Simulation summary

Formula & Space group & System & Theory & Remark & Result & experiment \\
\hline
Ca$_2$PtSi & P2$_1$/m, #11 & - & GGA-PBEsol & - & atomic volume 24 Å^3/atom & - \\
Pt$_3$Sn$_4$ & R-3m, #166 & - & BEEF-vdW & - & electronic DOS in a window of about ±0.4 eV centered on the Fermi energy 0.364 states/eV per atom & - \\
Hf$_2$CoGe$_2$ (100) surface & P4/mbm, #127 & d$_{slab}$ = 9.3 Å & HSE & doubtful: it includes the strain energy of another functional's geometry & E$_{surf}$ 1.8 J/m^2 & - \\
MgZnSiO$_4$ & Pmc2$_1$, #26 & Li substituting for Mg, on 1 of 4 sublattice sites & r²SCAN & - & total spin magnetic moment of the cell 1 Bohr magnetons; largest atomic spin magnetic moment 0.213 Bohr magnetons & - \\
SrAg$_2$GeS$_4$ (010) surface & Pmn2$_1$, #31 & d$_{slab}$ = 13.0 Å & HSE & - & computed smallest direct gap 2.790 eV & - \\
ordered K$_{0.5}$Na$_{0.5}$InI$_2$ & P2/m, #10 & neutral antisite In on the Na sublattice, 32-atom supercell & HSE & - & mean outward NN displacement Δr around the defect 0.148 Å; maximum host-atom displacement 0.162 Å & - \\
La$_3$FeO$_6$ & Cmc2$_1$, #36 & N substituting for O (site 3 of 4), doped with 4.17% nitrogen & GGA-PBEsol & - & unit-cell edge length a 9.334 Å; cell parameter along the b axis 11.71 Å; cell parameter along the c axis 5.649 Å; average distance from the dopant site to its nearest neighbor 1.735 Å; relative change in mean atomic volume 0.128 % & - \\
Ba2SrMg & P4mm & (110) surface, 15.0 Å film & HSE & doubtful: it includes the strain energy of another functional's geometry & E$_{surf}$ 0.3 J/m^2 & - \\
Rh3Cu & I4/mmm & - & vdW-DF3-opt2 & - & electronic DOS in a window of about ±0.4 eV centered on the Fermi energy 1.488 states/eV per atom & - \\
BaAgSbSe$_3$ & P2$_1$/m, #11 & - & r²SCAN & - & lowest q = 0 optical phonon frequency ν$_{opt}$ (minus sign if imaginary) -26.89 cm⁻¹ & - \\
Zr$_2$TaMoC$_4$ (11-20) surface & R3m, #160 & d$_{slab}$ = 6.4 Å & HSE & - & electronic DOS in a window of about ±0.2 eV centered on the Fermi energy 0.299 states/eV per atom & - \\
YSeF & P21/m & I substituting for Se (site 4 of 4), 1 in 16 & r2SCAN+rVV10 & - & energy of substitution 1.8 eV & - \\
NbSiSb & P4/nmm & (100) surface, 5.4 Å film & DFT-LDA & - & work function Φ 4.6 eV & - \\
TaCuGa$_2$ & P4/mmm, #123 & Hf substituting for Ta, on 1 of 8 sublattice sites & HSE & - & electronic DOS in a window of about ±0.4 eV centered on the Fermi energy 0.175 states/eV per atom & - \\
SrGa$_5$ (11-20) surface & P6/mmm, #191 & d$_{slab}$ = 9.1 Å & PET-OMat-S (machine-learned potential) & - & E$_{surf}$ 0.5 J/m^2 & - \\
NiWO$_4$ (001) surface & P2$_1$/c, #14 & d$_{slab}$ = 10.0 Å & GGA-PBEsol & - & VBM depth below vacuum 6.2 eV & - \\
BaAl$_2$Ge$_2$ & Fmmm, #69 & - & WC & - & electronic DOS in a window of about ±0.4 eV centered on the Fermi energy 0.241 states/eV per atom & - \\
PdNiCu$_4$ & - & (110) surface slab, approx. thickness 9 Å, Ag instead of the outermost Cu & GGA-PBEsol & - & work function Φ 4.8 eV & - \\
BaNiZnAs$_2$ (100) surface & I-4m2, #119 & d$_{slab}$ = 4.1 Å & r²SCAN & - & work function Φ 4.2 eV & - \\
InBi$_4$Te$_7$ & P-3m1, #164 & neutral missing Te atom (site 3 of 4), 36-atom supercell & r2SCAN+D3(BJ) & - & mean outward NN displacement Δr around the defect -0.189 Å; maximum host-atom displacement 0.193 Å & - \\
TiW & Pmmn, #59 & neutral missing W atom (next to 4 Ti and 4 W), 32-atom supercell & r²SCAN & - & electronic DOS in a window of about ±0.4 eV centered on the Fermi energy 1.106 states/eV per atom & - \\
Y6Ga2Al & P-62m & neutral Al-on-Y antisite (11-fold site), 27-atom cell, from the pure elements & r2SCAN+SOC & doubtful: it includes the strain energy of another functional's geometry & energy of formation 0.7 eV & - \\
Ca3Ag3As2Sb & P31m & neutral Ag-on-Ca antisite, 27-atom cell, from the pure elements & DFT-LDA & doubtful: it includes the strain energy of another functional's geometry & energy of formation 3.3 eV & - \\
Ir$_2$Ni$_5$Pt$_7$Ag$_2$ & I-42m, #121 & - & PET-OMat-S (machine-learned potential) & - & ΔE$_f$ 0.0 eV/atom & - \\
KCNS & Pbcm & - & vdW-DF-C09 & - & computed band gap 4.0 eV & - \\
Co5Cu3 & Fmm2 & neutral Co vacancy (next to 8 Co and 4 Cu), 32-atom cell & GGA-PBEsol & - & mean outward NN displacement Δr around the defect -0.021 Å; maximum host-atom displacement 0.065 Å & - \\
CrAsTe & P2$_1$3, #198 & - & r²SCAN & - & magnetic moment per atom 1.0 μB/atom & - \\
Cr & Pm-3n & (001) surface, 12.9 Å film & DFT-LDA & - & work function Φ 5.1 eV & Cr (Im-3m): work function = 4.6 eV (clean surface) \\
Cu3Au-type NbIr$_3$ (311) surface & - & d$_{slab}$ = 5.9 Å & r²SCAN & - & average nearest-neighbor distance 2.629 Å; geometric slab thickness excluding atomic radii 4.454 Å; closest atom–atom distance 2.600 Å & - \\
Sr2YSbO6 & R-3 & (11-20) surface, 11.7 Å film & SevenNet-l3i5+D3(BJ) (machine-learned potential) & - & E$_{surf}$ 1.4 J/m^2 & - \\
stannite Cu2HgGeS4 & I-42m & (100) surface, 8.2 Å film & HSE & - & work function Φ 6.2 eV & - \\
Hf$_3$O & P6$_3$22, #182 & - & HSE & doubtful: it includes the strain energy of another functional's geometry & ΔE$_f$ -1.4 eV/atom & - \\